Q: What does r²SCAN+rVV10 give for F on the O site at the 180° domain boundary on the (21-30) plane in wurtzite ZnO (IDB*-type boundary kinked every 2½ cells, advancing by displacement of its kinks, defect in the +1 charge state, 89 Å² of wall per defect)?
A: The min. F bond length (most stable DW site) is 2.09 Å, the Bader partial charge of the fluorine atom at its most favorable site at the domain wall is -0.81 e, the shortest fluorine bond in the energetically preferred domain is 2.15 Å and the q_Bader(F) in the preferred domain is -0.80 e.